Calculated properties

Within DFT-PBEsol, TiGaN2 (P4/mmm, no. 123) (remark: doubtful: the cell and its end members may not have kept one structure) is found to have a formation energy referenced to the Fm-3m phases of GaN and TiN of 156.8 meV per atom.